| crystal | case | method | remark | E_seg^FS (substitutional site in bulk Mo → most stable site on either fracture surface, negative = bound) [eV] |
|---|---|---|---|---|
| Cu at the Σ5 (310)[001] symmetric tilt grain boundary in bcc Mo | one solute atom per 0.78 nm² | r2SCAN | not checked against measurements | -1.63 |